{"compound": "RuAl", "space_group": "Pm-3m", "system": "Mg on Al's site", "method": "RPBE", "remark": "not checked against measurements", "formation energy relative to the most stable Mg site in the extreme Ru-rich limit, where a native defect has zero formation energy [eV]": 0.00, "formation energy relative to the most stable Mg site in the extreme Al-rich limit, where a native defect has zero formation energy [eV]": 1.14, "defect formation energy relative to the lowest-energy Mg site, with chemical potentials halfway between their extremes [eV]": 0.10}
{"compound": "scandium trialuminide (Al3Sc)", "space_group": "Pm-3m, No. 221", "system": "Mg replacing Sc (Mg_Sc)", "method": "RPBE", "remark": "not checked against measurements", "formation energy relative to the most stable Mg site in the extreme Al-rich limit, where a native defect has zero formation energy [eV]": 0.00, "formation energy relative to the most stable Mg site in the extreme Sc-rich limit, where a native defect has zero formation energy [eV]": 2.33, "defect formation energy relative to the lowest-energy Mg site, with chemical potentials halfway between their extremes [eV]": 0.85}
{"compound": "Ru2Al3", "space_group": "I4/mmm, No. 139", "system": "Mg replacing Ru (Mg_Ru)", "method": "DFT (r2SCAN)", "remark": "not checked against measurements", "formation energy relative to the most stable Mg site in the extreme Ru-rich limit, where a native defect has zero formation energy [eV]": 2.63, "formation energy relative to the most stable Mg site in the extreme Al-rich limit, where a native defect has zero formation energy [eV]": 0.00, "defect formation energy relative to the lowest-energy Mg site, with chemical potentials halfway between their extremes [eV]": 0.85}
{"compound": "Mo3Al", "space_group": "Pm-3n, No. 223", "system": "Mg replacing Al (Mg_Al)", "method": "DFT (PBEsol)", "remark": "not checked against measurements", "formation energy relative to the most stable Mg site in the extreme Mo-rich limit, where a native defect has zero formation energy [eV]": 0.00, "formation energy relative to the most stable Mg site in the extreme Al-rich limit, where a native defect has zero formation energy [eV]": 0.79, "defect formation energy relative to the lowest-energy Mg site, with chemical potentials halfway between their extremes [eV]": 0.00}
{"compound": "cobalt monosilicide (CoSi)", "space_group": "P213, No. 198", "system": "Mg replacing Si (Mg_Si)", "method": "DFT (PBEsol)", "remark": "not checked against measurements", "formation energy relative to the most stable Mg site in the extreme Co-rich limit, where a native defect has zero formation energy [eV]": 0.00, "formation energy relative to the most stable Mg site in the extreme Si-rich limit, where a native defect has zero formation energy [eV]": 0.81, "defect formation energy relative to the lowest-energy Mg site, with chemical potentials halfway between their extremes [eV]": 0.00}
{"compound": "cobalt disilicide (CoSi2)", "space_group": "Fm-3m, No. 225", "system": "Mg replacing Si (Mg_Si)", "method": "RPBE", "remark": "not checked against measurements", "formation energy relative to the most stable Mg site in the extreme Co-rich limit, where a native defect has zero formation energy [eV]": 0.00, "formation energy relative to the most stable Mg site in the extreme Si-rich limit, where a native defect has zero formation energy [eV]": 0.09, "defect formation energy relative to the lowest-energy Mg site, with chemical potentials halfway between their extremes [eV]": 0.00}
{"compound": "Al3Ti", "space_group": "I4/mmm", "system": "Mg on Ti's site, D022 structure", "method": "DFT (r2SCAN)", "remark": "not checked against measurements", "formation energy relative to the most stable Mg site in the extreme Al-rich limit, where a native defect has zero formation energy [eV]": 0.00, "formation energy relative to the most stable Mg site in the extreme Ti-rich limit, where a native defect has zero formation energy [eV]": 1.37, "defect formation energy relative to the lowest-energy Mg site, with chemical potentials halfway between their extremes [eV]": 0.05}
{"compound": "CuAl", "space_group": "C2/m, No. 12", "system": "Mg replacing Al (Mg_Al), the 4i Al position whose shortest interatomic distance is 2.43 Å, to Cu, lattice parameter β = 125°", "method": "DFT (r2SCAN)", "remark": "not checked against measurements", "formation energy relative to the most stable Mg site in the extreme Cu-rich limit, where a native defect has zero formation energy [eV]": 0.00, "formation energy relative to the most stable Mg site in the extreme Al-rich limit, where a native defect has zero formation energy [eV]": 0.00, "defect formation energy relative to the lowest-energy Mg site, with chemical potentials halfway between their extremes [eV]": 0.00}
{"compound": "molybdenum disilicide (MoSi2)", "space_group": "I4/mmm, No. 139", "system": "Mg replacing Si (Mg_Si)", "method": "DFT (r2SCAN)", "remark": "not checked against measurements", "formation energy relative to the most stable Mg site in the extreme Mo-rich limit, where a native defect has zero formation energy [eV]": 0.00, "formation energy relative to the most stable Mg site in the extreme Si-rich limit, where a native defect has zero formation energy [eV]": 2.91, "defect formation energy relative to the lowest-energy Mg site, with chemical potentials halfway between their extremes [eV]": 0.00}